DFT results

1. ZrMn4Si2 (P42/mnm): r2SCAN meta-GGA mean spins with what they induce (Mn) 2.79 μB